First-principles data

DFT (r2SCAN) gives α-BeSO4 (remark: signs depend on the cell's orientation) a SHG tensor component d14 of 0.66 pm/V and a SHG tensor component d31 of 0.14 pm/V.